Within HSE06 ΔSCF on r2SCAN+rVV10 geometries, an Al atom (bonded to 2 C and Cl, and to N of the surface) of intact adsorbed AlMe2Cl on AlN(10-10) with one NH2 adsorbed at each top-layer Al site and one H at each top-layer N site (adsorbed at a surface density of 1.08 × 10¹⁴ per cm²) (remark: not checked against measurements) is found to have a ΔBE(Al 2p3/2) vs. Al bonded to 2 C and Cl in AlMe2Cl(g) of -3.14 eV.
A surface Al atom (bonded to 5 O, and to S of the adsorbate; 1.5 Å below the adsorbate-free surface's top heavy atom) beside reacted EtSH (split into C2H5S (on Al) and H (on O)) on hydroxylated α-Al2O3(1-102), with 4.1 terminal OH and 4.1 bridging OH per nm² (coverage 0.82 per nm²) was studied in HSE06 ΔSCF on r2SCAN+rVV10 geometries (remark: its lab check passed, but had no case like this; other products may be lower), where its binding energy offset of the aluminum 2p3/2 photoemission peak from the substrate's own peak equals 0.03 eV.